Calculated properties

[rVV10] C₄H₉PO₄S (Pc) (remark: doubtful: the cell isn't fully relaxed): conduction-band effective mass = 3.28 m_0
[SCAN] aluminum arsenide AlAs: conduction-band effective mass = 0.31 m_0; vs experiment: electron mass 0.71 m_e (low temperature)
[optB88-vdW] Sr3Y4O9 (R3): conduction-band effective mass = 0.44 m_0
[rMS-RPBEl] Y3Ta2N5O2 (I4/mmm), at 5 GPa: conduction-band effective mass = 0.13 m_0